First-principles data

Sc2LuAlO6 (P-6m2), at 1.5 GPa by r2SCAN => electron effective mass 0.59 m_0
VRuSi (F-43m) by SCAN (remark: doubtful: it includes the strain energy of another functional's geometry) => formation energy -0.36 eV atom⁻¹
ordered Sc0.125Al0.875N (Cm) by LDA => electron effective mass 0.34 m_0
WAl2 (Cmmm) by PET-OMAD-S (machine-learned potential) => V/N 14.9 Å3/atom